Zr3Fe2Ir [P4/mmm, No. 123], (110) face, slab thickness = 9.0 Å by HSE06 -> magnetization M 0.51 μ_B/atom
Cr6Rh5Pt [Immm, No. 71] by r2SCAN -> magnetization M 1.12 μ_B/atom
Co2NiCu [R3m, No. 160] by HSE12s -> magnetization M 1.18 μ_B/atom
BaScIrO6 [P312, No. 149] by PBEsol -> magnetization M 0.22 μ_B/atom
GdRhSi [Pnma, No. 62], (110) face, slab thickness = 7.3 Å by PBEsol -> magnetization M 2.40 μ_B/atom
LiAg3Ru2O6 [C2/m], (010) surface, 4.4 Å film by HSE06 -> magnetization M 0.17 μ_B/atom
orthorhombic EuF3, (010) face, slab thickness = 10.5 Å by r2SCAN -> magnetization M 1.50 μ_B/atom
Zr2PtSi2Ge, (100) slab, thickness: approx. 8 Å, indexing: ordered cell, substitution: Ti for outermost Ge by r2SCAN -> magnetization M 0.18 μ_B/atom
Hf5TaFe4 [P4/mmm, No. 123], (110) face, slab thickness = 6.6 Å by PBEsol (remark: doubtful) -> magnetization M 0.12 μ_B/atom
NpPd2Si2 [I4/mmm, No. 139], (100) face, slab thickness = 6.0 Å by PBEsol (remark: not the ground state) -> magnetization M 0.84 μ_B/atom
FeRuRh8Ni2 [Cm, No. 8] by MS-PBEl -> magnetization M 0.56 μ_B/atom
MnTe2S6 [C2/m, No. 12] by HSEsol -> magnetization M 0.33 μ_B/atom
perovskite InCrO3, (001) face, slab thickness = 5.2 Å by r2SCAN (remark: not the ground state) -> magnetization M 0.60 μ_B/atom
MnBeSe2 [P-4m2, No. 115] by r2SCAN -> magnetization M 1.25 μ_B/atom
OsO2Cl2 [I4/mmm, No. 139], 2D sheet, 1L by PBEsol+SOC (remark: doubtful) -> magnetization M 0.02 μ_B/atom
MgMnP [P4/nmm, No. 129], (100) face, slab thickness = 7.4 Å by LDA -> magnetization M 0.83 μ_B/atom
FeIrMnGa [F-43m, No. 216] by LDA -> magnetization M 0.69 μ_B/atom
UAs2 [P4/nmm, No. 129], (100) face, slab thickness = 3.9 Å by PBEsol -> magnetization M 0.00 μ_B/atom
CuNiO2 [C2/m] by r2SCAN+rVV10 (remark: doubtful) -> magnetization M 0.25 μ_B/atom
UO2Br [Cmcm], sheet, 1 layer by rVV10 -> magnetization M 0.25 μ_B/atom
TiTaO4 [P2/c, No. 13], (001) face, slab thickness = 10.0 Å by PBEsol -> magnetization M 0.09 μ_B/atom
Co2Ni [I41/amd], (101) surface, 10.3 Å film by PBEsol -> magnetization M 1.37 μ_B/atom
Y2FeC2 [C2/m, No. 12], (010) face, slab thickness = 10.0 Å by r2SCAN+rVV10 -> magnetization M 0.49 μ_B/atom
La3CrAl3Ge2 [P-62m, No. 189], (10-10) face, slab thickness = 18.6 Å by rMS-RPBEl -> magnetization M 0.39 μ_B/atom
Cr3CoTe8 [C2/m] by HSE12s -> magnetization M 0.69 μ_B/atom
MnFe2PtNi2 [P4mm, No. 99], (110) face, slab thickness = 7.4 Å by HSE06 (remark: not the ground state; doubtful: the cells may be in different spin or electronic states, so their differences needn't come from the stated change) -> magnetization M 2.08 μ_B/atom
BaPdMnGa [Cm, No. 8] by HSE06 -> magnetization M 1.02 μ_B/atom
MnRh6Al5 [Cmmm, No. 65], (010) face, slab thickness = 18.9 Å by r2SCAN -> magnetization M 0.40 μ_B/atom
Mn2Ga2Si, (0001) slab, thickness t ≈ 10 Å (ordered-cell indices) by HSE06 -> magnetization M 1.22 μ_B/atom
MnFeAl2 [I-4m2], (100) surface, 3.6 Å film by PBEsol+SOC -> magnetization M 0.85 μ_B/atom
Mg3VRh4 [P4/mmm, No. 123], (110) face, slab thickness = 10.8 Å by PBEsol -> magnetization M 0.00 μ_B/atom
FrCrSe2, (11-20) slab, thickness: approx. 8 Å, indexing: ordered cell, substitution: Cs for outermost Fr by HSE06 -> magnetization M 0.75 μ_B/atom